rhombohedral ZnInGaO4 (R3m, #160), Gd atom occupying a Ga lattice site, ordered model, neutral, 1e20 defects/cm³, averaged over directions; PBEsol (partly with r²SCAN force constants) + T-matrix and Boltzmann transport (remark: the same calculation in r2SCAN missed its lab check; the real, disordered material conducts heat much less well); phonon heat conductivity at a temperature of 200 K: 29.3 W/(m K); phonon heat conductivity at a temperature of 400 K: 13.4 W/(m K); phonon heat conductivity at a temperature of 600 K: 8.87 W/(m K)